Computed values

NiSe2 (P-3m1), sheet, 3 layers
functional: r2SCAN+D3(BJ)
DOS near EF (about ±0.2 eV): 0.473 states/eV per atom

tetragonal Co₈Al (I4/mmm), (110)-oriented surface, 10.5 Å slab
functional: r2SCAN+rVV10
DOS near EF (about ±0.2 eV): 0.632 states/eV per atom
spin polarization near EF: -49.14 %
maximum site-projected spin moment: 1.942 Bohr magnetons

cubic CeHg (Pm-3m)
functional: r2SCAN+SOC
DOS near EF (about ±0.2 eV): 1.327 states/eV per atom
maximum site-projected spin moment: 1.121 Bohr magnetons
largest orbital moment magnitude on any atom: 0.216 Bohr magnetons

orthorhombic ScHfGe₄ (Amm2), (010)-oriented surface, 3.8 Å slab
functional: r2SCAN meta-GGA
DOS near EF (about ±0.2 eV): 0.345 states/eV per atom

orthorhombic AgCuIn₂Bi₂ (F222), (110)-oriented surface, 9.7 Å slab
functional: HSEsol
DOS near EF (about ±0.2 eV): 0.374 states/eV per atom

MoPt₃Pd₃, slab model of the (0001) surface, thickness t ≈ 9 Å (ordered-cell indices), Cu substitution at the outermost Pd sites
functional: r2SCAN meta-GGA
DOS near EF (about ±0.2 eV): 0.794 states/eV per atom

hexagonal Sc₆IrSb₂ (P-62m), (10-10)-oriented surface, 19.8 Å slab
functional: DFT (PBEsol)
DOS near EF (about ±0.2 eV): 1.189 states/eV per atom

monoclinic NbMo₄SSe₉ (Cm), two-dimensional (2D) nanosheet, thickness 1 layer
functional: DFT-LDA
DOS near EF (about ±0.2 eV): 0.451 states/eV per atom

trigonal TaMoAs₂ (P-3m1), (10-10)-oriented surface, 5.7 Å slab
functional: DFT (PBEsol)
DOS near EF (about ±0.2 eV): 0.842 states/eV per atom

triclinic LaNiCu₂ (P-1), (001)-oriented surface, 12.0 Å slab
functional: GAM
DOS near EF (about ±0.2 eV): 0.733 states/eV per atom

tetragonal MgPt₂Al (I4/mmm), (100)-oriented surface, 8.2 Å slab
functional: r2SCAN+rVV10
DOS near EF (about ±0.2 eV): 0.355 states/eV per atom

monoclinic Ta₄MoVC₆ (C2/m), (110)-oriented surface, 8.8 Å slab
functional: DFT-LDA
DOS near EF (about ±0.2 eV): 0.494 states/eV per atom

trigonal NiCu₅ (P-3m1), (10-10)-oriented surface, 6.5 Å slab
functional: HISS
DOS near EF (about ±0.2 eV): 0.231 states/eV per atom
spin polarization near EF: -9.30 %
maximum site-projected spin moment: 0.952 Bohr magnetons

CoPt6Ni5 (Cmmm), (010) surface, 17.1 Å film
functional: DFT (PBEsol)
DOS near EF (about ±0.2 eV): 1.370 states/eV per atom
spin polarization near EF: -48.27 %
maximum site-projected spin moment: 2.000 Bohr magnetons

orthorhombic HfCo₆Zn₅ (Cmmm), (010)-oriented surface, 6.1 Å slab
functional: DFT (PBEsol)
DOS near EF (about ±0.2 eV): 1.271 states/eV per atom
spin polarization near EF: -62.61 %
maximum site-projected spin moment: 0.757 Bohr magnetons

tetragonal AgCu (P4/mmm), (110)-oriented surface, 4.1 Å slab
functional: vdW-DF-C09
remark: doubtful
DOS near EF (about ±0.2 eV): 0.240 states/eV per atom